{"compound": "orthorhombic lanthanum indium oxide", "system": "(001) surface plane, 11.5 Å film", "method": "SevenNet-0 (machine-learned potential)", "surface formation energy [J/m^2]": 0.96}